Calculated properties

According to HSE, zirconium interstitial migration in InP (path: the lowest for long-range travel, charge +4) (remark: the same calculation in r2SCAN missed its lab check) has a migration volume (positive if pressure raises the barrier) of 2.0 Å³, a slope of the migration barrier with tensile biaxial strain in the (001) plane of -8 meV/%, a slope of the migration barrier with tensile strain under uniaxial stress along [110] (minimum over orientations) of -32 meV/% and a slope of the migration barrier with tensile strain under uniaxial stress along [110] (maximum over orientations) of 24 meV/%.
According to RPBE//rev-vdW-DF2, the reaction SiH3Cl* → SiH3* + Cl* on Co/Si-terminated CoSi(100) precovered with 0.6 iPr-dad per nm² (1.56 nm² cell, iPr-dad: 1,4-diisopropyl-1,4-diazabutadiene) (remark: the clean surface's value is doubtful; the clean surface's cell may differ in width) has an energy of the transition state less that on the clean surface, both relative to the gas of 0.08 eV.
According to r2SCAN+rVV10, an N atom (in C9H24HfN3; bonded to 2 C and Hf, and to Al of the surface; one of 2 alike) of reacted Hf(NEtMe)4 (split into C9H24HfN3 (on Al and N) and C3H8N (on Al)) on clean AlN(101̄0) surface (coverage = 0.59/nm2) (remark: other products may be lower) has a shortest bond length N-C of 1.47 Å, a longest bond length N-C of 1.48 Å, a bond length N-Hf of 2.35 Å, a bond length N-Al (to the surface) of 1.92 Å and a height above the adsorbate-free surface's top heavy atom of 1.9 Å.
At the transition-state theory on PBEsol level, a single Cu adatom at a close-packed step of Nb(110) (remark: the same calculation in r2SCAN+rVV10 missed its lab check on barriers; the prefactor is assumed, and may be tenfold off) shows a rate per path of descending the step by exchange (25 °C) of 0.040 s⁻¹, a rate per path of descending the step by exchange (100 °C) of 21 s⁻¹, a rate per path of descending the step by exchange (250 °C) of 26000 s⁻¹ and a rate per path of descending the step by exchange (400 °C) of 1.3e+06 s⁻¹.
According to HSE, As on O's site in α-Al2O3 (space group R-3c) (net spin 0 μB at charge +3 and 1 μB at charge +2, in a metastable form at charge +2) (remark: it has rearranged away from the named sites; one charge is never the lowest (negative U); such barriers missed their lab check, and real ones can be far lower) has a Marcus capture barrier (electron capture at charge +3) of 0.43 eV, a classical capture barrier from the configuration-coordinate curves (hole capture at charge +2) of 1.04 eV and a Marcus capture barrier (hole capture at charge +2) of 0.90 eV.
According to HSE06 on r2SCAN geometries, a Ga atom (bonded to 5 O; 2.87 Å from the defect) at interstitial H (charge -1; as a hydroxyl; nearest metals Ga at 2.4 Å, In at 2.6 Å, Ga at 2.7 Å, Ga at 2.9 Å and Ga at 2.9 Å) in indium gallium oxide (amorphous, 1 In per 5 Ga) (remark: such values missed their lab check; a learned potential made the glass; metals trap two of the electrons, and in HSE06 such forms are almost never as stable as charge +1) has a quadrupole coupling C_Q of ⁷¹Ga of 13.9 MHz.
According to DD-r2SCAN, nickel replacing zirconium in monoclinic ZrO₂ (spin-polarized, total moment 2 μB at charge state -2 and 1 μB at charge state -3) has a transition level above valence band (-2/-3) of 5.90 eV and a transition level below conduction band (-2/-3) of 0.11 eV.
At the rev-vdW-DF2 level, the reaction Si2H6* → SiH3SiH2* + H* on Si-terminated tetragonal WSi2(112) precovered with 4.0 N(CH3)2 per nm² (1.24 nm² cell) (remark: not checked against measurements) shows a reaction energy (each species adsorbed separately) of -0.69 eV.
At the r²SCAN level, molybdenum at an interstitial site in sinoite (Si₂N₂O) (lowest-energy state along the hop path) (remark: a rival form or path lies close; not checked against measurements) shows a relaxation volume (charge +2, Fermi level at the valence band top) of -2.0 Å³ and a relaxation volume (charge +2, Fermi level at the conduction band bottom) of 19.3 Å³.
At the RPBE//rev-vdW-DF2 level, CH₃NH₂ adsorbed on the Al/Cu-terminated (001) surface of η2-CuAl, indexed with b < c < a (remark: the same calculation in rev-vdW-DF2 missed its lab check on binding energies) shows a harmonic free energy of adsorption at 10 Pa (200 °C) of 0.46 eV, a harmonic free energy of adsorption at 10 Pa (300 °C) of 0.70 eV and a harmonic free energy of adsorption at 10 Pa (400 °C) of 0.94 eV.
According to HSE, C on O's site next to S on O's site in monoclinic HfO2 (space group P21/c) (in its lowest form at each charge) (remark: its two charges lie on unlike sites or axes; not checked against measurements) has a transition level above the valence band top at a hydrostatic volume change of -1.5% (0/-2) of 3.901 eV, a transition level above the valence band top at a hydrostatic volume change of +1.5% (0/-2) of 3.801 eV, a transition level above the valence band top at -2% biaxial strain in the (001) plane (0/-2) of 4.070 eV, a transition level above the valence band top at +2% biaxial strain in the (001) plane (0/-2) of 3.670 eV, a transition level above the valence band top at -1% strain under uniaxial stress along [100] (0/-2) of 3.900 eV and a transition level above the valence band top at +1% strain under uniaxial stress along [100] (0/-2) of 3.782 eV.
According to LAK on r2SCAN geometries, an In atom (bonded to 5 O; to 6 O without the defect; 2.29 Å from the defect) at an O vacancy (charge 0; the missing O was bonded to 2 In and 2 Zn; nearest metals Zn at 1.7 Å, In at 1.9 Å, In at 2.3 Å, Zn at 2.3 Å and Zn at 2.9 Å) in indium zinc oxide (amorphous, 1 In per 5 Zn) (remark: such values missed their lab check, which had only other elements; a learned potential made the glass; it may ionize in a larger cell) has a quadrupole coupling C_Q of ¹¹⁵In of 143 MHz.
At the r²SCAN level, a Ga atom (with a share of the trapped electrons; neighbours O at 1.94, 1.95 and 1.97 Å; nearest metal Zn at 2.44 Å; 1.47 Å from the defect) at an O vacancy with one H 3.4 Å away (charge -1; as H on metal; the missing O was bonded to 3 In and 1 Ga; the metals nearest to the vacant site are Ga at 1.5 Å, Zn at 1.9 Å, Ga at 2.2 Å, Zn at 3.2 Å and Ga at 3.3 Å) in amorphous-phase InGaZnO₄ (remark: a learned potential made the glass; metals trap two of the electrons, and in HSE06 such forms are almost never as stable as charge +1) shows a gain of s electrons in the atom's sphere (relative to the same atom without the defect) of 0.11.
According to r2SCAN ΔSCF on r2SCAN+rVV10 geometries, an F atom (bonded to Si, and to Ir of the surface) of intact adsorbed SiMe3F on Ir(111) surface with a 1/4 ML (2×2) oxygen overlayer in fcc hollow sites (coverage = 0.98/nm2) (remark: its lab check passed, but had no case like this) has a core-level F 1s binding energy (from the Fermi level, calibrated to one measured line) of 685.48 eV.
At the r2SCAN molecular dynamics level, a recoil event initiated on the silicon sublattice of SiO₂ (α-quartz structure, PKA coordinated by 4 O, 180-atom supercell, T = 0 K, recoil direction ~3° from [0001] and 42° from the direction to a bonded neighbor, impact parameter 0.9 Å to the O atom 4.3 Å ahead, single trajectory at a PKA energy of 46.9 eV) shows a distance of the struck atom from its site (at 414.99 fs) of 4.97 Å.
According to r²SCAN, a regular Si-O bond near the interface of orthorhombic Hf0.5Zr0.5O2(100) on amorphous SiO2 (0.6 Å into the amorphous SiO2 from interface 1, total charge 0, reaction: Si-O + HCl → Si-Cl + H-O) (remark: one path at one site in one model; not checked against measurements) has a forward barrier of 2.98 eV, a reverse barrier of 2.01 eV and a reaction energy (final less initial state) of 0.97 eV.
According to LAK on r2SCAN geometries, an O atom (bonded to 2 In and 1 Zn at 1.92 to 2.12 Å) in amorphous In-Zn oxide (In:Zn = 5:1) (defect-free, quenched sample 5) (remark: such values missed their lab check; a learned potential made the glass) has a quadrupole coupling C_Q of ¹⁷O of 3.58 MHz.
According to optB88-vdW on rev-vdW-DF2 geometries, an ordered monolayer of the phosphonic acid C4H11O3P (R-PO(OH)2 → RPO3* + H2, R = butyl) on clean Pt(111) (Γ = 5 molecules nm⁻², 1/cell) (remark: not checked against measurements; noisy by about 0.05 eV) has a work function of the uncoated surface of 5.99 eV.
At the binary-encounter-Bethe (BEB) theory on G0W0 levels//ωB97X-D3(BJ) level, gaseous ZnH(NHtBu) (name: (tert-butylamido)hydridozinc) (remark: not checked against measurements) shows a total electron-impact ionization cross section at 10 eV of 0.282 Å², a total electron-impact ionization cross section at 12 eV of 0.737 Å², a total electron-impact ionization cross section at 15 eV of 2.50 Å², a total electron-impact ionization cross section at 20 eV of 6.23 Å², a total electron-impact ionization cross section at 30 eV of 11.6 Å² and a total electron-impact ionization cross section at 50 eV of 16.2 Å².
At the r²SCAN level, an O atom (bonded to 3 Ga and 1 Zn; to 2 Ga and 1 Zn without the defect; 3.51 Å from the defect) at interstitial H (charge -1; as a hydroxyl; nearest metals Ga at 2.4 Å, Ga at 2.5 Å, Ga at 2.9 Å, Ga at 3.0 Å and Ga at 3.2 Å) in gallium zinc oxide (amorphous, 5 Ga per 1 Zn) (remark: such values missed their lab check; a learned potential made the glass; metals trap two of the electrons; includes a lasting rearrangement of the glass) shows a quadrupole coupling C_Q of ¹⁷O of -2.62 MHz and a field-gradient asymmetry η of 0.73.
According to r²SCAN, rock-salt AlN co-doped with 8.33 at.% Be and 8.33 at.% Zr (cation basis) (no applied stress, one SQS realization with cell contents Al₄₀Be₄Zr₄N₄₈) (remark: not checked against measurements) has a lattice constant a of 4.103 Å.
According to ωB97M-V/C-PCM//B3LYP-D4, Si–Si bond cleavage in the silicon cluster model SiF₃-SiF₃ by OH⁻ in aqueous solution (3 additional explicit water molecules, 1 M etchant, associative pathway, not the lowest path found) (remark: this method missed its lab check) has a Gibbs energy barrier at 25 °C (largest rise from the reactants or any minimum reached first) of 45.7 kJ/mol.
At the r2SCAN with semicore states level, an In atom (bonded to 6 O at 2.10 to 2.29 Å) in amorphous phase of In-Ga-Zn-O with 3:2:1 cation stoichiometry (sample 3, generated by quenching, no defect introduced) (remark: such values missed their lab check, which had only other elements; a learned potential made the glass) shows a quadrupole coupling C_Q of ¹¹⁵In of -200 MHz.
According to r2SCAN-D4//ωB97X-D3(BJ), gaseous NiCl2(OMe2) (name: dichloro(dimethyl ether)nickel) (remark: not checked against measurements; this method's vertical and adiabatic electronic energies are in an impossible order, so at least one is poor) has a vertical ionization energy of 9.40 eV.